DFT results

Pt2Al3 (space group P-3m1), Zr substituting for Al (6-fold site), 1 in 18
functional: r²SCAN+SOC
density of states N(E) averaged over approximately EF ± 0.4 eV: 0.213 states/eV per atom

VNi2 (space group C2/m)
functional: DFT-r2SCAN
lattice parameter a: 4.329 Å
unit-cell edge length b: 7.543 Å
lattice parameter c: 2.509 Å
density: 8.370 g/cm^3
average nearest-neighbour interatomic distance: 2.495 Å
mean nearest-neighbour (NN) distance of nickel for a coordination number of 12: 2.505 Å

HfTeSe4, Br substituting for Se (next to 2 Hf and 1 Te) in a sheet, 1 in 24
functional: r²SCAN+rVV10
remark: doubtful
substitution energy: 0.02 eV

Hf4GaGeC2 (space group P-6m2), Zr substituting for Hf (site 2 of 2), 1 in 16
functional: DFT-r2SCAN
lattice parameter a: 3.294 Å
lattice parameter c: 13.68 Å
⟨dNN⟩ (dopant site, 3-fold coordination): 2.309 Å
volume change per atom: 0.312 %

TiTaPtAl3 (space group Amm2), (010)-oriented surface, 11.6-Å-thick slab
functional: DFT-HSE06
work function Φ: 4.22 eV

MnCoGe (space group P-62m), (10-10)-oriented surface, 15.8-Å-thick slab
functional: DFT-PBEsol
work function Φ: 4.41 eV

D024 TiPd3, tin incorporated on the titanium sublattice (site 2 of 2), 1 in every 12 substituted
functional: DFT-r2SCAN
lattice parameter a: 5.521 Å
lattice parameter c: 9.006 Å
⟨dNN⟩ (dopant site, 12-fold coordination): 2.809 Å
volume change per atom: 0.693 %

ordered Sr0.5Ca0.5Ag (space group Pmma), neutral silver monovacancy (next to 2 Ag, 6 Ca and 1 Sr), 32 atoms per supercell, pure elements as reference
functional: DFT-PBEsol
defect formation energy: 0.83 eV